AgP₂F₁₂ (P1̄), nanosheet, 2-layer
functional: HSE06+D3(BJ)
N(E) within ~0.2 eV of EF: 0.303 states/eV per atom